[transition-state theory on PBEsol] isolated Mo adatom on Cu(100) whose top layer contains Zr at a fraction of 1/4 (remark: not checked against measurements; the adatom is metastable, as it's lower once it enters or rearranges the surface; functionals disagree on its spin; the added element's arrangement is assumed; the prefactor is assumed, and may be tenfold off; only a scale, as the barrier is under 3 kT): rate per path of exchange with a surface atom (25 °C) = 5.5e+12 s⁻¹, rate per path of exchange with a surface atom (100 °C) = 7.1e+12 s⁻¹, rate per path of exchange with a surface atom (250 °C) = 1e+13 s⁻¹, rate per path of exchange with a surface atom (400 °C) = 1.3e+13 s⁻¹
[transition-state theory on r2SCAN+rVV10] isolated Ru adatom on Mo(110) whose top layer contains Pt at a fraction of 1/4 (remark: not checked against measurements; the added element's arrangement is assumed; the prefactor is assumed, and may be tenfold off): rate per path of exchange with a surface atom (25 °C) = 5.7e-05 s⁻¹, rate per path of exchange with a surface atom (100 °C) = 0.11 s⁻¹, rate per path of exchange with a surface atom (250 °C) = 640 s⁻¹, rate per path of exchange with a surface atom (400 °C) = 78000 s⁻¹